Compound, Space group, System, Method, Result
In2PAs, I-42d, -, PBE, unit-cell parameter a 6.075 Å; cell parameter along the c axis 12.13 Å; ρ 4.976 g cm⁻³; average nearest-neighbour interatomic distance 2.610 Å; shortest interatomic distance 2.590 Å
orthorhombic Al1 Ga1 In1 N3, No. 25, "neutral In monovacancy (V_In) (site 2 of 2), 24-atom cell", WC, M_tot per cell 3 Bohr magnetons; max. atomic spin moment m_s 0.249 Bohr magnetons
rhombohedral indium gallium zinc oxide(11-20), No. 160, 5.0 Å film, PBE, E_surf 1.05 J m⁻²
wurtzite MgO, P63mc, -, PBEsol, unit-cell parameter a 3.302 Å; cell parameter along the c axis 5.026 Å